Calculated properties

baddeleyite-type hafnia, H_i–H_i center, μ_tot(q = -1) = 1 μB, μ_tot(q = -2) = 0 μB, q = -2 in a metastable atomic configuration; r2SCAN (remark: one charge is never the lowest (negative U); the pair isn't bound at some charges); mass-weighted atomic displacement between the relaxed -1 and -2 charge states: 4.71 amu^½ Å; largest shift in atomic position between the relaxed -1 and -2 charge states: 0.92 Å